Simulation summary

Hf$_{5}$ZrSn$_{2}$Ge (space group Amm2, no. 38) by DFT (PBEsol) → N(E) within ~0.4 eV of E$_{F}$ 0.495 states/eV per atom
LaAu$_{5}$ (space group P6/mmm, no. 191), gold-site zinc ($\mathrm{Zn_{Au}}$) (6-fold site), 10% Zn doping by MN15-L → N(E) within ~0.4 eV of E$_{F}$ 0.566 states/eV per atom